First-principles data

## (100)-oriented ordered Ba₀.₅Sr₀.₅HfO₃ surface [#121], 11.6 Å film
PBEsol results
calculated smallest direct gap: 3.785 eV